Task: estimate the r2SCAN+rVV10 result for N substituting for O in CrSnO2 in R-3m (1 in 14) (remark: doubtful: it includes the strain energy of another functional's geometry).
Answer: substitution energy 3.18 eV

Q: What does PET-OMAD-S (machine-learned potential) give for Ti on the Zr site in ZrAu$_2$Al in Fm$\bar{3}$m (substitution level 1/8)?
A: The substitution energy is 0.40 eV.

Task: estimate the PET-OMat-S (machine-learned potential) result for Cu on the Au site (5-fold site) in Sr$_2$Au$_3$Sn$_4$Ge in C222 (substitution level 1/9).
Answer: substitution energy 0.58 eV

Task: estimate the r2SCAN+D3(BJ)-ATM+SOC result for Ga substituting for Ge (site 1 of 3) in Ba2MgAu3Ge4 in P-4m2 (1 in 16) (remark: doubtful: it includes the strain energy of another functional's geometry).
Answer: substitution energy -0.30 eV

Q: What does PET-OMat-S (machine-learned potential) give for B on the Si site in Mg$_2$SiO$_4$ in P$\bar{3}$m1 (substitution level 1/6)?
A: The substitution energy is 3.33 eV.

Task: estimate the MACE-MPA-0 (machine-learned potential) result for Hf on the Sc site in LaScNi$_4$ in F$\bar{4}$3m (substitution level 1/4).
Answer: substitution energy 0.45 eV

Q: What does GGA-PBEsol give for Ga on the Al site (site 1 of 5) in MgLa$_2$Al$_7$ in P$\bar{4}$m2 (substitution level 1/28)?
A: The substitution energy is -0.18 eV.

Task: estimate the r²SCAN result for W substituting for Nb (site 1 of 2) in ZrNb2VN4 in Pmm2 (1 in 8).
Answer: substitution energy 1.77 eV

Task: estimate the r²SCAN result for Sn substituting for Sb in In3GaAs2Sb2 in Pmm2 (1 in 8) (remark: doubtful).
Answer: substitution energy 0.96 eV

Task: estimate the r²SCAN result for Cu on the Zn site in orthorhombic ZnGeN$_2$ (substitution level 1/8).
Answer: substitution energy 2.29 eV

Task: estimate the BLYP result for Ba on the Ca site in CaAl$_2$S$_4$ in I422 (substitution level 1/4).
Answer: substitution energy -0.75 eV

Q: What does r²SCAN give for Mg substituting for Al in Al6Ge5 in R-3c (1 in 24)?
A: The substitution energy is 0.14 eV.